Computed values

Q: What does r2SCAN+rVV10//rev-vdW-DF2 give for the reaction Ru(C6H6)* → Ru(cyclo[CCHCHCHCHCH])* + H* on Ru/Si-terminated CsCl-type RuSi(110) precovered with 14.4 Si per nm² (simulation cell of 0.97 nm² in the surface plane) (remark: this method puts whole depositions too far uphill; the surface itself rearranges)?
A: The ΔE of reaction with adsorbates at infinite separation is 0.31 eV.

Q: What does r2SCAN+rVV10 give for the etch step (*N)Si(OH)3 + H2O(g) + NH3(g) → *NH + NH3(g) + Si(OH)4(g) (H2O breaking the last Si-N back bond, with NH3 as the proton's relay; once the site has reacted with 2 H2O) on β-Si<sub>3</sub>N<sub>4</sub>(0001) with 6.0 × 10^14 cm⁻² NH<sub>2</sub> and 6.0 × 10^14 cm⁻² NH (lateral cell area of 1.50 nm²) (remark: not checked against measurements)?
A: The reaction energy ΔE = E(separated products) − E(separated reactants) is -0.10 eV.

Task: estimate the optB88-vdW//rev-vdW-DF2 result for the surface reaction SiH<sub>3</sub>CH<sub>3</sub>_ads → CH<sub>3</sub>_ads + SiH<sub>3</sub>_ads over W(110) (remark: not checked against measurements).
Answer: ΔE of reaction with adsorbates at infinite separation 0.08 eV

Q: What does rev-vdW-DF2 on r2SCAN+rVV10 geometries give for the reaction Al-O + CH3OH → Al-OCH3 + H-O of one molecule with one Al-O bond in amorphous LaAlO3 (at one 1.81 Å bond picked as typical, with the attacked Al bonded to 4 O, and the leaving O to 2 Al and 2 La at angles of 94°, 97° and 158° to the bond) (remark: the same calculation in r2SCAN+rVV10 missed its lab check on reaction energies; a learned potential made the glass; other bonds change too; the search is unsure in glasses with a metal; the attacked bond doesn't fully break)?
A: The reaction energy relative to the gas-phase molecule and the pristine glass (negative = exothermic) is 2.15 eV.